Simulation summary

TASK on r²SCAN+rVV10 geometries predicts that a shorted capacitor of polar (Pca21) Hf0.5Zr0.5O2 (001) between Ti-ended TiN(111) electrodes (8 cation planes thick, ordered alloy, rock-salt TiN strained to fit the film, abrupt single-domain model, polarization counted from cubic fluorite, with Sc in place of all the outermost cations and 1/2 O removed for each outermost cation at its top interface, polarized away from the top interface) (remark: the same calculation in HSE06 missed its lab check; the film became distorted at an interface) has an EC − EF at the interface that the polarisation points away from of 2.21 eV, an n-type Schottky barrier with polarisation pointing towards the interface of 0.56 eV, a p-type SBH (polarization away from the interface) of 3.11 eV and a depth of the valence-band maximum below the electrode Fermi level (P toward the interface) of 4.76 eV.